[v2-sregTM] rock-salt InAs (space group Fm-3m), (110) surface, 12.0 Å film: D(E) averaged from about 0.2 eV below to about 0.2 eV above E_F = 0.481 states/eV per atom